Calculated properties

r2SCAN meta-GGA run on NbW2CN2 (P3m1) finished: a = 3.101 angstrom, c lattice constant = 18.10 angstrom, ρ = 11.03 g/cm³, avg. NN distance rNN = 1.965 angstrom, shortest bond length from C to its first coordination sphere = 1.959 angstrom, first-shell C bond distance (max.) = 2.051 angstrom
DFT (PBEsol) run on PbTl2GeTe2, two-dimensional structure finished: a = 4.428 angstrom, avg. NN distance rNN = 2.787 angstrom, z_max − z_min of the atomic positions = 9.190 angstrom, shortest bond length from Tl to its first coordination sphere = 2.655 angstrom, first-shell Tl bond distance (max.) = 2.902 angstrom
DFT (PBE) run on orthorhombic LuY2Ni2 (Pnnm) finished: a = 9.382 angstrom, cell length b = 12.67 angstrom, c lattice constant = 3.705 angstrom
DFT (PBE) run on alpha-tungsten carbide, under an applied pressure of 12 GPa finished: a = 2.891 angstrom, c lattice constant = 2.825 angstrom, ρ = 15.90 g/cm³, avg. NN distance rNN = 2.187 angstrom, shortest bond length from C to its first coordination sphere = 2.187 angstrom, first-shell C bond distance (max.) = 2.187 angstrom; vs experiment: WC (simple hexagonal, P-6m2) at ambient pressure: density = 15.7 g/cm³; WC (δ-WC, hexagonal, P-6m2) at ambient pressure: a = 2.906, c = 2.839 Å (298 K)
r2SCAN meta-GGA run on HfGe3O8 (Cmmm) finished: a = 6.327 angstrom, cell length b = 6.452 angstrom, c lattice constant = 5.950 angstrom, ρ = 7.169 g/cm³, avg. NN distance rNN = 1.911 angstrom, shortest bond length from Ge to its first coordination sphere = 1.883 angstrom
DFT (PBEsol) run on monoclinic PdPt3SiGe3 (Pm), biaxially strained by -0.8% in the (010) plane finished: a = 5.647 angstrom, cell length b = 3.680 angstrom, c lattice constant = 6.046 angstrom, ρ = 12.39 g/cm³, avg. NN distance rNN = 2.466 angstrom, shortest bond length from Pd to its first coordination sphere = 2.482 angstrom
DFT (PBE) run on Mn2Fe2Hg9 (I-43m) finished: a = 10.15 angstrom
DFT (PBEsol) run on trigonal CoCu2 (P-3m1), under an applied pressure of 4 GPa finished: a = 2.462 angstrom, c lattice constant = 6.145 angstrom, ρ = 9.577 g/cm³, avg. NN distance rNN = 2.462 angstrom, average nearest-neighbor distance at the 3-coordinate Cu site = 2.462 angstrom
DFT (PBE) run on Ga2SbAs (Pmm2), +2% biaxial strain in the (001) plane finished: a = 4.322 angstrom, cell length b = 13.01 angstrom, c lattice constant = 5.852 angstrom, ρ = 5.090 g/cm³, avg. NN distance rNN = 2.568 angstrom, shortest bond length from Ga to its first coordination sphere = 2.514 angstrom
DFT (PBE) run on orthorhombic TiTa2NbRu4 (Cmmm) finished: a = 6.615 angstrom, cell length b = 8.701 angstrom, c lattice constant = 4.349 angstrom, ρ = 12.04 g/cm³, avg. NN distance rNN = 2.701 angstrom, shortest bond length from Ru to its first coordination sphere = 2.648 angstrom
DFT (PBEsol) run on monoclinic Ti3VSi3Ge (Pm), biaxially strained by +1% in the (010) plane finished: a = 4.332 angstrom, cell length b = 3.497 angstrom, c lattice constant = 7.557 angstrom, ρ = 5.104 g/cm³, avg. NN distance rNN = 2.550 angstrom, shortest bond length from V to its first coordination sphere = 2.479 angstrom
rev-vdW-DF2 run on hexagonal BeAg2SiC2 (P-6m2) finished: a = 3.094 angstrom, c lattice constant = 9.293 angstrom, ρ = 5.968 g/cm³, avg. NN distance rNN = 2.060 angstrom
DFT-LDA run on PtCuSn2 (P-3m1) finished: a = 4.068 angstrom, c lattice constant = 5.194 angstrom, ρ = 11.07 g/cm³, avg. NN distance rNN = 2.635 angstrom, shortest bond length from Sn to its first coordination sphere = 2.672 angstrom, first-shell Sn bond distance (max.) = 2.695 angstrom
DFT (PBE) run on α-silicon nitride (P31c), biaxially strained by -0.75% in the (0001) plane finished: a = 7.751 angstrom, c lattice constant = 5.684 angstrom, ρ = 3.151 g/cm³, avg. NN distance rNN = 1.734 angstrom, shortest bond length from N to its first coordination sphere = 1.729 angstrom, first-shell N bond distance (max.) = 1.757 angstrom; vs experiment: unstrained Si3N4 (α, P31c): a = 7.748, c = 5.617 Å (polycrystal, X-ray diffraction), density = 3.18 g/cm³ (ceramic, sintered)
DFT (PBEsol) run on orthorhombic Pt3Zn3Sn2 (Pmm2), biaxially strained by +1% in the (010) plane finished: a = 4.128 angstrom, cell length b = 5.668 angstrom, c lattice constant = 5.801 angstrom, ρ = 12.47 g/cm³, avg. NN distance rNN = 2.642 angstrom, shortest bond length from Sn to its first coordination sphere = 2.785 angstrom
DFT (PBEsol) run on trigonal ZrNb2MoN4 (P-3m1) finished: a = 2.927 angstrom, c lattice constant = 11.59 angstrom, ρ = 8.281 g/cm³, avg. NN distance rNN = 2.198 angstrom, shortest bond length from Zr to its first coordination sphere = 2.307 angstrom, first-shell Zr bond distance (max.) = 2.307 angstrom